First-principles data

At the DFT-PBEsol level, In3GaCo3 in #166 shows a DOS near EF (about ±0.4 eV) of 0.639 states/eV per atom, a near-EF spin polarization of -5.89 % and a highest spin magnetic moment among all atomic sites of 0.393 μB.
According to DFT (r2SCAN), Au4MgBa2Si3 in #115 has a DOS near EF (about ±0.4 eV) of 0.393 states/eV per atom.